Q: What does PET-OMAD-S (machine-learned potential) give for GaAlNP [Cm]?
A: The lowest optical phonon at the zone centre (negative if imaginary) is 84.52 cm⁻¹.

Task: estimate the MACE-MPA-0+D3(BJ) (machine-learned potential) result for a sheet of InGaS2 [P-3m1] (3 layers).
Answer: cleavage energy 0.3 J/m²

Task: estimate the PET-OMat-S (machine-learned potential) result for Ti incorporated on the Al sublattice (TiAl) in AlSb [P3m1] (on 1 of 18 sublattice sites).
Answer: substitution energy 1.0 eV

Task: estimate the r2SCAN result for the (111) surface of cubic Ag2O [Pn-3m] (8.1 Å film) (remark: doubtful: it includes the strain energy of another functional's geometry).
Answer: surface energy 0.6 J/m²

Task: estimate the PBE result for a neutral vacant C site (VC) in NbC [I4/mmm] (C-rich chemical potentials, 32 atoms per supercell, biaxial ε_∥ = +1.6% in (001)) (remark: doubtful: it includes the strain energy of another functional's geometry).
Answer: formation energy 0.2 eV

Task: estimate the RPBE result for MnP-type NiSi [Pnma] (remark: doubtful: it includes the strain energy of another functional's geometry).
Answer: formation energy -0.4 eV per atom
Measurements on it find a formation enthalpy of -0.464 eV/atom (298 K).

Task: estimate the LDA result for a (001)-oriented orthorhombic PtSi surface [Pnma] (8.9 Å thick) (remark: doubtful: it includes the strain energy of another functional's geometry).
Answer: surface energy 2.0 J/m²

Q: What does r2SCAN give for a two-dimensional (2D) nanosheet of PbSnBr6 [R3] (1L) (remark: doubtful)?
A: The ionization energy is 7.3 eV.

Task: estimate the WC result for a sheet of SiGeS2Se2.
Answer: density of states within about 0.4 eV of the Fermi level 0.171 states/eV per atom

Task: estimate the r2SCAN result for the (11-20) surface of CuPt-ordered In2AsSb [R3m] (6.7 Å film).
Answer: ionization energy 4.9 eV

Task: estimate the HSE06 result for Ba2Te3 [I41md].
Answer: theoretical band gap 0.8 eV

Task: estimate the HSE06 result for Ca incorporated on the K sublattice (CaK) in KMgP [Cmme] (-4.5% biaxial strain in the (110) plane (indexed on the ordered cell), 1 in 8) (remark: doubtful).
Answer: net spin moment of the cell 0.000 μB and largest spin moment on one atom 0.000 μB

Q: What does PBE give for Hf3TiC2N2 [P4mm]?
A: The lattice constant a is 3.217 Å and the lattice constant c is 9.055 Å.

Q: What does PBEsol give for Sc2O3 [R-3c]?
A: The lattice constant a is 5.322 Å and the lattice constant c is 14.15 Å.

Q: What does PET-OMat-S (machine-learned potential) give for TaVNbWO8 [Imm2]?
A: The bulk modulus is 185 GPa.

Task: estimate the RPBE result for the (11-20) surface of WTiC2 [P-6m2] (7.2 Å film) (remark: doubtful: it includes the strain energy of another functional's geometry).
Answer: surface energy 2.0 J/m²